Computed values

C₁₅H₁₈O₅S₂ (space group Cc); HSE06 hybrid DFT; theoretical smallest valence-to-conduction band separation at the same k-point 4.88 eV; theoretical fundamental gap including spin–orbit effects 4.88 eV
Mg4GeS6 (space group Cc); HSE06 hybrid DFT; theoretical smallest valence-to-conduction band separation at the same k-point 3.18 eV; theoretical fundamental gap including spin–orbit effects 3.18 eV
Ba₂AlGeP (space group P2₁/m); HSE06 hybrid DFT; theoretical smallest valence-to-conduction band separation at the same k-point 0.85 eV; theoretical fundamental gap including spin–orbit effects 0.59 eV
NaLiHfF₆ (space group P3̄1c); r2SCAN meta-GGA; theoretical smallest valence-to-conduction band separation at the same k-point 8.49 eV; theoretical fundamental gap including spin–orbit effects 8.42 eV
sillenite-type bismuth silicon oxide; GW (G0W0@r2SCAN); theoretical smallest valence-to-conduction band separation at the same k-point 4.14 eV; quasi-particle pole strength at the valence band top 0.76; quasiparticle renormalization factor Z at the CBM 0.82; theoretical fundamental gap including spin–orbit effects 3.48 eV; theoretical min. direct gap (incl. SOC) 3.73 eV [expt.: band gap = 3.25 eV (298 K)]
YHIBr (space group R3m); HSE06 hybrid DFT; theoretical smallest valence-to-conduction band separation at the same k-point 4.27 eV; theoretical fundamental gap including spin–orbit effects 3.78 eV; theoretical min. direct gap (incl. SOC) 4.00 eV
C₂₂H₂₈MgN₂O₁₀ (space group P1̄); HSE06 hybrid DFT; theoretical smallest valence-to-conduction band separation at the same k-point 3.66 eV; theoretical fundamental gap including spin–orbit effects 3.59 eV
AgW₃O₉F (space group Cc); HSE06 hybrid DFT; theoretical smallest valence-to-conduction band separation at the same k-point 2.87 eV; theoretical fundamental gap including spin–orbit effects 2.64 eV; theoretical min. direct gap (incl. SOC) 2.70 eV
Sr₅GeSb₂ (space group Pnma); HSE06 hybrid DFT; theoretical smallest valence-to-conduction band separation at the same k-point 0.86 eV; theoretical fundamental gap including spin–orbit effects 0.81 eV; theoretical min. direct gap (incl. SOC) 0.81 eV
TlAuS (space group Pmma); HSE06 hybrid DFT; theoretical smallest valence-to-conduction band separation at the same k-point 0.88 eV; theoretical fundamental gap including spin–orbit effects 0.00 eV
AcSF (space group P4/nmm); HSE06 hybrid DFT; theoretical smallest valence-to-conduction band separation at the same k-point 2.92 eV; theoretical fundamental gap including spin–orbit effects 2.79 eV; theoretical min. direct gap (incl. SOC) 2.79 eV
Na₅EuTaP₄ (space group Cc); HSE06 hybrid DFT; theoretical smallest valence-to-conduction band separation at the same k-point 1.54 eV
Ga₂Te₃ (gallium(III) telluride) (space group Cc); GW (G0W0@r2SCAN); theoretical smallest valence-to-conduction band separation at the same k-point 1.74 eV; quasi-particle pole strength at the valence band top 0.76; quasiparticle renormalization factor Z at the CBM 0.78; theoretical fundamental gap including spin–orbit effects 1.43 eV; theoretical min. direct gap (incl. SOC) 1.57 eV [expt.: Ga2Te3 (sphalerite, F-43m): band gap = 1.35 eV (298 K)]
Na₃AsSe₃ (space group P2₁3); HSE06 hybrid DFT; theoretical smallest valence-to-conduction band separation at the same k-point 2.89 eV; theoretical fundamental gap including spin–orbit effects 2.76 eV
MgIrF₆ (space group R3̄); HSE06 hybrid DFT; theoretical smallest valence-to-conduction band separation at the same k-point 2.19 eV
Cs₂Fe(CO₃)₂ (space group C2/m); HSE06 hybrid DFT; theoretical smallest valence-to-conduction band separation at the same k-point 4.02 eV